Simulation summary

Q: What does r2SCAN meta-GGA give for NaNiUS3 (Cmcm)?
A: The quadrupole coupling size (Ni) is 15.4 MHz and the highest NQR line (Ni) is 8.25 MHz.

Q: What does r2SCAN meta-GGA give for BiPtScO6 (P42nm)?
A: The mean Bader basin volume (Bi) is 13.1 Å³, the mean Bader basin volume (Pt) is 12.4 Å³, the mean Bader basin volume (Sc) is 8.3 Å³ and the mean Bader basin volume (O) is 12.7 Å³.

Task: estimate the r2SCAN meta-GGA result for HfTi2InN (P4/mmm).
Answer: net moment 0.0 μB per atom

Task: estimate the r2SCAN meta-GGA result for Sr8GaGe2 (C2/m).
Answer: field gradient Vzz (Ga) 4.57 ×10²¹ V/m², field gradient's asymmetry (Ga) 0.72, quadrupole coupling size (Ga) 18.9 MHz, highest NQR line (Ga) 10.2 MHz, field gradient Vzz (Ge) 1.89 ×10²¹ V/m² and field gradient's asymmetry (Ge) 0.60

Q: What does r2SCAN meta-GGA give for BaCu2GaGe (P4/nmm) (remark: metallic, and in good metals electrons carry most of the heat)?
A: The bulk over shear modulus is 2.21, the longitudinal sound speed is 3.88 km/s, the transverse sound speed is 2.06 km/s, the mean sound speed is 2.31 km/s, the Debye temperature is 252 K and the minimum lattice thermal conductivity is 0.60 W/(m K).

Task: estimate the r2SCAN meta-GGA result for Pt5AlSb (P4/mmm).
Answer: theoretical band gap 0.0 eV

Task: estimate the r2SCAN meta-GGA result for Ca2Rh3 (Immm).
Answer: net moment 0.0 μB per atom

Task: estimate the r2SCAN meta-GGA result for Sr2Ir4Ga3Ge (P-4m2).
Answer: plasma frequency 3.97 eV, rms Fermi velocity 5.03 ×10⁵ m/s, resistivity times mean free path 16.7 ×10⁻¹⁶ Ω m², lowest plasma frequency 2.62 eV, highest plasma frequency 4.49 eV and resistivity times mean free path along best axis 13.1 ×10⁻¹⁶ Ω m²